{"compound": "MgCdSTe", "space_group": "R3m", "system": "(11-20) facet, slab thickness = 6.5 Å", "method": "AM05", "ionization energy [eV]": 5.35}
{"compound": "B2 YbIr", "system": "(110) facet, slab thickness = 6.9 Å", "method": "HSE", "calculated band gap E_g [eV]": 0.00}